## AuPO4 (I-4, No. 82)
HSE06 hybrid DFT results
bulk modulus: 63 GPa

## AgCsSiAs2 (C2/m, No. 12)
r2SCAN meta-GGA results
computed widest gap near the Fermi level: 0.902 eV
computed gap between filled and empty levels: 0.902 eV

## Pb3SSeTe (P3m1, No. 156), As dopant on a Se site (site 2 of 2), 1 in every 6 substituted
DFT (PBEsol) results
remark: doubtful
net spin moment of the cell: 0.264 μB
largest spin moment on one atom: 0.059 μB

## Ta5HfC6 (P-3m1, No. 164), neutral Ta vacancy defect (site 2 of 3), 48-atom supercell, referenced to the pure elements
HSE06 hybrid DFT results
remark: doubtful: it includes the strain energy of another functional's geometry
formation energy: 4.64 eV

## Ga2In4Se5S (P3m1, No. 156), neutral In vacancy defect (site 3 of 4), supercell size: 36 atoms
MS1 results
computed gap between filled and empty levels: 0.000 eV

## Bi2SnHg (R-3m, No. 166)
rev-vdW-DF2 results
elastic constant C13: 40.48 GPa
elastic constant C33: 49.59 GPa
elastic constant C44: 29.80 GPa
Poisson's ratio (Hill average): 0.364
longitudinal speed of sound in a polycrystal: 2.535 km/s
transverse speed of sound in a polycrystal: 1.173 km/s

## RuB (Immm), (010) surface, 9.8 Å film
r2SCAN meta-GGA results
work function: 5.47 eV

## InZnCu14 (P4/mmm, No. 123), neutral Cu vacancy defect (site 4 of 5), 32-atom supercell, referenced to the pure elements
r2SCAN meta-GGA results
formation energy: 1.28 eV

## ZnRuHf2 (P4/mmm, No. 123)
HSE06 hybrid DFT results
density of states within about 0.2 eV of the Fermi level: 0.176 states/eV per atom

## Y5As3 (P-31m), Pb substituting for As, 1 in 18
HSE06 hybrid DFT results
substitution energy: 1.78 eV

## Zr3TiTe8 (R-3m)
DFT-LDA results
computed band gap: 0.00 eV

## Hf2InN (R3m), (11-20) surface, 6.4 Å film
r2SCAN meta-GGA results
surface energy: 1.77 J/m²

## (100)-oriented In2CuAgTe4 surface (I-42m, No. 121), 6.3 Å slab
HSE06 hybrid DFT results
electron affinity: 4.28 eV

## (11-20)-oriented AlInO3 surface (R3c, No. 161), 7.7 Å slab
PBEsol+D3(BJ) results
ionization energy: 6.59 eV

## (10-10)-oriented SnIrNp surface (P-62m, No. 189), 12.6 Å slab
DFT-LDA results
work function: 3.59 eV

## Bi4Ag3MgSr2 (P-4m2, No. 115), neutral Ag vacancy defect (4-fold site), 30-atom supercell, referenced to the pure elements
DFT (PBEsol) results
formation energy: -0.08 eV

## GaS2 (P-1, No. 2), nanosheet, 1 monolayer
HSE06+D3 results
cleavage energy: 0.19 J/m²

## Ti2In5 (P4/mbm), Hg substituting for In (site 1 of 2), 1 in 20
r2SCAN meta-GGA results
density of states within about 0.4 eV of the Fermi level: 0.656 states/eV per atom

## Be6NiZn (R-3m), (11-20) surface, 3.7 Å film
HSE06 hybrid DFT results
remark: doubtful: it includes the strain energy of another functional's geometry
surface energy: 1.73 J/m²

## AuRhMg2 (Fm-3m, No. 225)
r2SCAN meta-GGA results
density of states within about 0.4 eV of the Fermi level: 0.368 states/eV per atom

## NiPdPtMo (P4mm, No. 99)
r2SCAN meta-GGA results
lattice constant a: 2.722 Å
lattice constant c: 7.545 Å

## ZnNaKSe2 (C2/c, No. 15)
DFT (PBEsol) results
electron effective mass: 0.21 electron masses

## Hf2CN (I41/amd), P substituting for N, 1 in 8
r2SCAN meta-GGA results
remark: doubtful
substitution energy: 3.21 eV

## (110)-oriented Co3WTi4 surface (P4/mmm, No. 123), 8.5 Å slab
HSE06 hybrid DFT results
computed band gap: 0.00 eV